ScMoC2 (P63/mmc) was studied in GGA-PBEsol, where its enthalpy of formation equals -0.5 eV atom⁻¹. Within r²SCAN, Ni3Sn2(10-11) surface (R-3m) (d_slab = 8.8 Å) is found to have an average nearest-neighbor distance of 2.498 Å, a slab thickness between the outermost nuclei of 7.813 Å and a minimum distance between any two atoms of 2.380 Å. Within PET-OMat-S+D3(BJ) (machine-learned potential), a neutral As vacancy defect (site 2 of 5) in In4Ga2PAs5 (Pmm2) (24-atom simulation cell, with respect to the elemental phases) is found to have a formation energy of 2.2 eV. Within rVV10, PoBiBr (P3m1) (remark: without LO-TO splitting) is found to have a highest Γ-point phonon frequency of 133 1/cm. Within HISS, a La dopant on a Eu site in EuIrAl4Si2 (P4/mmm) (1 in every 4 substituted) is found to have a density of states within about 0.4 eV of the Fermi energy of 0.196 states/eV per atom, a spin polarization near the Fermi level of 3.19 %, a net magnetic moment of the simulation cell (spin only) of 20.85 Bohr magnetons and a highest spin magnetic moment among all atomic sites of 6.949 Bohr magnetons. Within HSE, an O dopant on a F site in BaRhF6 (R-3m) (1 in every 18 substituted) is found to have a density of states within about 0.4 eV of the Fermi energy of 0.000 states/eV per atom, a net magnetic moment of the simulation cell (spin only) of 4 Bohr magnetons and a highest spin magnetic moment among all atomic sites of 0.875 Bohr magnetons. A Zn dopant on a Ga site (site 5 of 5) in Ga5AlN3As3 (P3m1) (1 in every 15 substituted) was studied in r²SCAN, where its a equals 3.556 Å, its cell parameter along the c axis equals 17.87 Å, its mean distance between the dopant and the closest atom equals 1.986 Å and its ΔV/V (per-atom volumes) equals -0.997 %. Ag2SnSbTe4 (P2/m) was studied in r²SCAN, where its a equals 7.406 Å, its unit-cell parameter b equals 4.305 Å and its cell parameter along the c axis equals 7.469 Å. CdAt2 (R-3m) was studied in LDA, where its atomic volume equals 37 Å3/atom. The (11-20) surface of La2FePdO6 (R-3) (8.5 Å film) was studied in HISS (remark: not the ground state), where its VBM depth below vacuum equals 6.4 eV. Within r²SCAN, SrPd3Au2 (P6/mmm) is found to have a density of states within about 0.4 eV of the Fermi energy of 0.528 states/eV per atom. Within r²SCAN, ZrTa2Ge6 (C222) is found to have an atomic volume of 17 Å3/atom. In substituting for Ge (site 1 of 2) in BeZnGe2As4 (I-4) (25% In) was studied in r²SCAN, where its a equals 5.569 Å, its cell parameter along the c axis equals 11.19 Å, its average distance from the dopant site to its 4 nearest neighbors equals 2.598 Å and its ΔV/V (per-atom volumes) equals 2.714 %. BaIn3Bi2(110) surface (C2/m) (d_slab = 10.6 Å) was studied in HSE12s (remark: doubtful: it includes the strain energy of another functional's geometry), where its surface energy σ equals 0.3 J m⁻². A freestanding sheet of Sn3O4 (P2_1/c) (layer count 1) was studied in HSE06+D3, where its average nearest-neighbor distance equals 2.068 Å, its thickness excluding van der Waals radii equals 5.275 Å, its a equals 4.877 Å and its unit-cell parameter b equals 5.762 Å. Within vdW-DF2, a neutral Cu vacancy defect (site 1 of 2) in Cu3VS4 (I-42m) (32-atom simulation cell, with respect to the elemental phases) (remark: doubtful: it includes the strain energy of another functional's geometry) is found to have a formation energy of 0.1 eV. A neutral Sb vacancy defect (site 4 of 4) in GaAl5Sb6 (Pmm2) (48-atom simulation cell, with respect to the elemental phases) was studied in r²SCAN (remark: doubtful), where its formation energy equals 3.8 eV. Within GGA-PBEsol, Al4P2AsSb (P3m1) is found to have a calculated largest eigenvalue gap in the neighborhood of the Fermi level of 0.360 eV and a calculated gap between the highest occupied and lowest unoccupied levels of 0.360 eV. Within r²SCAN+D3(BJ), RbMgSbBr6 (P312) is found to have an atomic volume of 36 Å3/atom. Within r²SCAN+rVV10, an In dopant on a Ti site in Ti2MnSe6 (C2/m) (1 in every 6 substituted) is found to have a density of states within about 0.4 eV of the Fermi energy of 0.269 states/eV per atom, a spin polarization near the Fermi level of 23.55 %, a net magnetic moment of the simulation cell (spin only) of 8.74 Bohr magnetons and a highest spin magnetic moment among all atomic sites of 3.306 Bohr magnetons. Within r²SCAN, a neutral interstitial H atom in Mn3Al4 (I4/mmm) (35-atom supercell) is found to have a density of states within about 0.4 eV of the Fermi energy of 0.770 states/eV per atom, a spin polarization near the Fermi level of -3.35 %, a net magnetic moment of the simulation cell (spin only) of 24.44 Bohr magnetons and a highest spin magnetic moment among all atomic sites of 2.490 Bohr magnetons. Within LDA, Al substituting for Sn (site 2 of 3) in Sn3GeSi6 (R3m) (1 in 12) is found to have a calculated gap between the highest occupied and lowest unoccupied levels of 0.000 eV. Ru substituting for Zn in Cu2ZnSnS4 (I-42m) (1 in 5) was studied in PBEsol+DMFT, where its highest long-lived on-site d-electron moment in the paramagnetic (PM) phase equals 0.909 Bohr magnetons and its maximum instantaneous local moment of a d shell equals 1.644 Bohr magnetons. The (110) surface of MgHf3N (Cmcm) (6.3 Å film) was studied in HSE, where its calculated Eg equals 0.0 eV.